Q: What does WC give for a (110) slab of zinc-blende Si0.5Ge0.5 (4.0 Å film, hydrogen-capped)?
A: The electron affinity is 2.82 eV.

Q: What does DFT-LDA give for a 2D sheet of ordered Sn0.5Ge0.5Bi2Te4 [C2/m, no. 12] (1 layer)?
A: The electron affinity is 4.53 eV.

Task: estimate the DFT-LDA result for a (100) slab of Al2 Ca1 Pb2 Zr1 [I4mm, no. 107] (4.3 Å film).
Answer: workfunction 3.99 eV

Task: estimate the rVV10 result for a 2D sheet of Bi1 Ge1 Sb1 Te4 [R3m, no. 160] (2 layers).
Answer: cleavage energy 0.52 J m-2